Computed values

With r2SCAN+rVV10, we obtain for an O atom (bonded to Si and Ge of the surface) of reacted O3 (split into 2 × O (on Si) and O (on Ge and Si)) on Cl-terminated Si$_{0.5}$Ge$_{0.5}$(100)-(2×1) (one Cl per dimer atom) (adsorbate coverage of 0.82 per nm²) (remark: one random arrangement of the alloy; other products may be lower) a length of the O-Si bond to the substrate of 1.61 Å, a length of the O-Ge bond to the substrate of 1.79 Å and a z − z(top heavy atom of the adsorbate-free surface) of -2.1 Å.